DFT results

HSE06 ΔSCF on r²SCAN+rVV10 geometries gives a C atom (bonded to O and 3 C; one of 4 alike) of intact adsorbed Hf(OtBu)4 on amorphous Al₂O₃ surface at a coverage of 7.2 OH per nm² (surface coverage 0.45 nm⁻²) (remark: its lab check passed, but had no case like this; one small patch, and a learned potential made the glass; the surface is metastable, as it has a lower form; partly dissociated, with a bond stretched by over 18%; a bond of the surface opens) a C 1s binding energy (referenced to the vacuum level of the adsorbate-free surface, calibrated to one measured line) of 291.44 eV.